Simulation summary

* CdGe₂O₂Br₂ (#12): r2SCAN+rVV10 average nearest-neighbor distance around Ge (CN = 3) 2.057 angstrom
* CdSnAs2 (P-4m2): PET-OMAD-S (machine-learned potential) elastic stiffness constant C44 31.95 GPa, ν (Hill average) 0.316, isotropic aggregate V_P 3.833 km/s, polycrystalline transverse sound velocity 1.988 km/s, Debye temperature derived from elastic moduli 218.2 K; vs measured: CdSnAs2 (I-42d): transverse speed of sound = 2.06 km/s, Debye temperature = 223 K (from elastic constants)